{"formula": "substitutional Nb at the Zr site in a freestanding β-ZrNCl monolayer", "xc": "dielectric-dependent range-separated hybrid r2SCAN", "remark": "a shallow level, mostly set by the cell's size; depends on the cell's size; such values missed their lab check", "(+/0) level relative to the valence band maximum [eV]": 3.03, "(+/0) level's depth below the conduction band minimum [eV]": 0.85, "Fermi-level position of the +1/0 charge-state transition, with the vacuum level as zero [eV]": -4.94}
{"formula": "ordered Hf0.5Zr0.5O2", "sg": "#4", "case": "point defect Mg_{i}, ordered phase of the alloy", "xc": "DD-RSH-CAM", "remark": "a lower state may be missing; this method missed its lab check", "(2+/+) level relative to the valence band maximum [eV]": 5.48, "(2+/+) level's depth below the conduction band minimum [eV]": 1.26, "(+/0) level relative to the valence band maximum [eV]": 5.75, "(+/0) level's depth below the conduction band minimum [eV]": 0.99}
{"formula": "C", "sg": "#227", "case": "point defect Cu_{C}", "xc": "hybrid DFT (HSE06)", "remark": "less sure for a partly filled d or f shell; the host's gap may be too narrow; this method missed its lab check", "(+/0) level relative to the valence band maximum [eV]": 0.78, "(+/0) level's depth below the conduction band minimum [eV]": 4.52, "(0/-) level relative to the valence band maximum [eV]": 2.74, "(0/-) level's depth below the conduction band minimum [eV]": 2.56, "(-/2-) level relative to the valence band maximum [eV]": 4.00, "(-/2-) level's depth below the conduction band minimum [eV]": 1.30}
{"formula": "W_Te point defect in suspended monolayer 2H-WTe2", "xc": "r2SCAN+rVV10+SOC", "remark": "such values missed their lab check", "(+/0) level relative to the valence band maximum [eV]": 0.08, "(+/0) level's depth below the conduction band minimum [eV]": 0.77, "Fermi-level position of the +1/0 charge-state transition, with the vacuum level as zero [eV]": -4.51, "(0/-) level relative to the valence band maximum [eV]": 0.58, "(0/-) level's depth below the conduction band minimum [eV]": 0.27, "Fermi-level position of the 0/-1 charge-state transition, with the vacuum level as zero [eV]": -4.01}
{"formula": "cubic Y2O3", "sg": "#206", "case": "point defect F_{O}", "xc": "hybrid DFT (HSE06)", "remark": "a lower state may be missing; a charge may not be stable; the carriers may be the host's own; the host's gap may be too narrow; this method missed its lab check", "(0/-) level relative to the valence band maximum [eV]": 5.64, "(0/-) level's depth below the conduction band minimum [eV]": 0.01}
{"formula": "GaN", "case": "point defect Mo_{Ga}, net spin moment: 1 μB for charge +2, 2 μB for charge +1", "xc": "DD-r2SCAN", "(2+/+) level relative to the valence band maximum [eV]": 1.37, "(2+/+) level's depth below the conduction band minimum [eV]": 2.32}
{"formula": "N on O's site in amorphous In-Ga-Zn oxide (In:Ga:Zn = 1:4:1)", "case": "at an O site originally bonded to Ga at 1.83 Å, Ga at 1.87 Å, In at 2.25 Å", "xc": "DFT (r2SCAN)", "remark": "a learned potential made the glass; not checked against measurements, and a related check on crystals missed; one site in one model", "(+/-) level relative to the valence band maximum [eV]": 1.08}
{"formula": "1T-HfS2", "case": "point defect W_{Hf}", "xc": "G0W0 from r2SCAN + r2SCAN+rVV10 relaxation energies", "remark": "spin-orbit coupling matters here, and is left out; less sure for a partly filled d or f shell; not converged with the cell's size; not checked against measurements", "(2+/+) level relative to the valence band maximum [eV]": 0.64}
{"formula": "gold adatom on free-standing single-layer 1T-PtSe2", "xc": "r2SCAN+rVV10+SOC", "remark": "depends on the cell's size; such values missed their lab check", "(0/-) level relative to the valence band maximum [eV]": 1.11, "(0/-) level's depth below the conduction band minimum [eV]": 0.28, "Fermi-level position of the 0/-1 charge-state transition, with the vacuum level as zero [eV]": -4.64}
{"formula": "iron adatom on free-standing single-layer phosphorene", "xc": "r2SCAN+rVV10", "remark": "depends on the cell's size; the same atoms are lower as another defect; such values missed their lab check", "(0/-) level relative to the valence band maximum [eV]": 1.31, "(0/-) level's depth below the conduction band minimum [eV]": -0.28, "Fermi-level position of the 0/-1 charge-state transition, with the vacuum level as zero [eV]": -3.88}
{"formula": "amorphous Al2O3 with one added Ga atom", "case": "averaged over cells with only the lowest-energy site of each counted", "xc": "PBEsol on r2SCAN geometries", "remark": "not checked against measurements; a learned potential made the glass; charge or spin leaves the guest in some cells; this method may prefer other sites", "(+/0) level relative to the valence band maximum [eV]": 3.63}
{"formula": "β-Si3N4", "case": "point defect Sb_{N}, minimum-energy configuration at every charge state", "xc": "hybrid DFT (HSE06)", "remark": "its two charges lie on unlike sites or axes; not checked against measurements", "(2+/0) level relative to the valence band maximum [eV]": 1.91, "∂(ε(+2/0) − E_VBM)/∂P [meV/GPa]": -15, "∂(E_CBM − ε(+2/0))/∂P [meV/GPa]": 29}